r²SCAN run on beta-SiC, Fe replacing Si, electrically neutral finished: distance of the iron atom from its nominal lattice position = 0.00 Å
r²SCAN run on GaInZnO4 (space group R3m), Fe replacing Zn, ordered cell, defect charge +2, 2S = 4 finished: distance of the iron atom from its nominal lattice position = 0.17 Å